DFT results

DFT (PBEsol) gives As substituting for S in Mn2GeS4 in I41/amd (1 in 16) a mean density of states in a window of roughly ±0.4 eV centred on E_F of 0.656 states/eV per atom, a spin polarization P close to the Fermi level of -42.87 %, a net magnetic moment of the simulation cell (spin only) of 15.11 μ_B and a largest atomic spin magnetic moment of 2.016 μ_B.
DFT-LDA predicts that a neutral Y vacancy (V_{Y}) (8-fold site) in Y5Sb3 in P63/mcm, hexagonal (32-atom cell) has a mean density of states in a window of roughly ±0.4 eV centred on E_F of 0.789 states/eV per atom.
DFT (PBEsol) gives Zr substituting for Sc in Sc2CuAl in P4/mmm (2.78% Zr) a mean density of states in a window of roughly ±0.4 eV centred on E_F of 0.733 states/eV per atom.
DFT (PBEsol) predicts that Pt9Sn2Bi in P4/mmm, tetragonal has a mean density of states in a window of roughly ±0.4 eV centred on E_F of 0.507 states/eV per atom.
hybrid DFT (HSE06) gives substitutional Ni on the Pd site (Ni_{Pd}) (10-fold site) in HfPdGa in P-62c, hexagonal (1 in 12) a mean density of states in a window of roughly ±0.4 eV centred on E_F of 0.254 states/eV per atom.
hybrid DFT (HSE06) predicts that MoAl5 in C2/c has a mean density of states in a window of roughly ±0.4 eV centred on E_F of 0.220 states/eV per atom.
hybrid DFT (HSE06) predicts that substitutional Bi on the Ge site (Bi_{Ge}) (4-fold site) in Y2Pd4GaGe3 in C222, orthorhombic (1 in 9) has a mean density of states in a window of roughly ±0.4 eV centred on E_F of 0.398 states/eV per atom.
DFT (r2SCAN) predicts that Fe substituting for Si (9-fold site) in Pt2Si in P31m (1 in 9) has a mean density of states in a window of roughly ±0.4 eV centred on E_F of 0.258 states/eV per atom, a spin polarization P close to the Fermi level of -1.45 %, a net magnetic moment of the simulation cell (spin only) of 4.472 μ_B and a largest atomic spin magnetic moment of 3.523 μ_B.
MS-PBEl predicts that neutral interstitial Ar (Ar_{i}) in Cs2NaVI6 in P-3m1, trigonal (30-atom cell) (remark: doubtful: the cells may be in different spin or electronic states, so their differences needn't come from the stated change) has a mean density of states in a window of roughly ±0.4 eV centred on E_F of 0.155 states/eV per atom.
DFT (r2SCAN) predicts that substitutional Cd on the Pd site (Cd_{Pd}) in CaPd2Au4 in I4/mmm, tetragonal (1 in 8) has a mean density of states in a window of roughly ±0.4 eV centred on E_F of 0.287 states/eV per atom.
DFT (r2SCAN) predicts that CsHfTe2 in R3m, rhombohedral has a mean density of states in a window of roughly ±0.4 eV centred on E_F of 0.485 states/eV per atom.
BLYP predicts that a neutral Ti-on-Ir antisite in TiIrCuAl6 in P4mm (36-atom cell) has a mean density of states in a window of roughly ±0.4 eV centred on E_F of 0.483 states/eV per atom.
hybrid DFT (HSE06) predicts that a neutral Pd vacancy (V_{Pd}) (site 5 of 5) in ZrPd14Bi in P4/mmm, tetragonal (32-atom cell) has a mean density of states in a window of roughly ±0.4 eV centred on E_F of 0.567 states/eV per atom.
DFT (PBEsol) predicts that neutral Ir on the U site (Ir_{U}) in UIrSn in P-62m, hexagonal (27-atom cell) has a mean density of states in a window of roughly ±0.4 eV centred on E_F of 1.600 states/eV per atom, a spin polarization P close to the Fermi level of 62.59 %, a net magnetic moment of the simulation cell (spin only) of 12.67 μ_B and a largest atomic spin magnetic moment of 1.681 μ_B.
DFT (r2SCAN) predicts that substitutional Ti on the Al site (Ti_{Al}) in V3Al in Pm-3n, cubic (1 in 8) has a mean density of states in a window of roughly ±0.4 eV centred on E_F of 1.192 states/eV per atom, a spin polarization P close to the Fermi level of -10.62 % and a largest atomic spin magnetic moment of 0.416 μ_B.
HISS gives PtPd2Al in Fmmm a mean density of states in a window of roughly ±0.4 eV centred on E_F of 0.359 states/eV per atom.
HSE12 gives Co2Pt3NiCuAu in P-1, triclinic a mean density of states in a window of roughly ±0.4 eV centred on E_F of 0.256 states/eV per atom, a spin polarization P close to the Fermi level of -13.69 % and a largest atomic spin magnetic moment of 2.333 μ_B.
DFT (PBEsol) predicts that ScCu4Sn in F-43m has a mean density of states in a window of roughly ±0.4 eV centred on E_F of 0.577 states/eV per atom.
DFT (PBEsol) predicts that a neutral Ge vacancy (3-fold site) in Ge2Si5C5 in P3m1 (48-atom cell) has a mean density of states in a window of roughly ±0.4 eV centred on E_F of 0.208 states/eV per atom.
DFT (r2SCAN) predicts that V substituting for Cu in T′-La2CuO4 in I4/mmm (1 in 5) has a mean density of states in a window of roughly ±0.4 eV centred on E_F of 0.102 states/eV per atom, a spin polarization P close to the Fermi level of 8.48 %, a net magnetic moment of the simulation cell (spin only) of 0.992 μ_B and a largest atomic spin magnetic moment of 0.679 μ_B.
DFT (PBEsol) predicts that substitutional Sc on the Ca site (Sc_{Ca}) in CaPd6Bi in P4/mmm, tetragonal (1 in 4) has a mean density of states in a window of roughly ±0.4 eV centred on E_F of 0.530 states/eV per atom.
hybrid DFT (HSE06) gives a neutral Al-on-Y antisite in YNi4Al in Cmmm (36-atom cell) a mean density of states in a window of roughly ±0.4 eV centred on E_F of 0.390 states/eV per atom.
vdW-DF2 predicts that TaRuNiPt in Pmmm, orthorhombic has a mean density of states in a window of roughly ±0.4 eV centred on E_F of 0.685 states/eV per atom.
SCAN+rVV10 gives Ca substituting for Sn in Ta3Sn in Pm-3n (1 in 8) a mean density of states in a window of roughly ±0.4 eV centred on E_F of 0.881 states/eV per atom.